DFT results

a free-standing (101) film of 8 cation layers cut from polar orthorhombic (Pca21) ZrO2, polar axis c, at +1.5% biaxial strain, bare by r²SCAN+rVV10 (remark: not checked against measurements; it may have no barrier to the lower form; only metastable) => normalised mid-film polar displacement δ/δ_bulk along the bulk displacement direction 72 %, in-plane polar displacement of cations relative to anions at the film centre (magnitude) 0.212 Å, polar displacement of cations relative to anions at the film center, toward the positive surface 0.073 Å